{"formula": "MoO5P", "sg": "Cc", "xc": "r²SCAN+DMFT at 600 K", "proportion of the DMFT states at the poorer bandgap edge belonging to one kind of magnetic ion [%]": 76}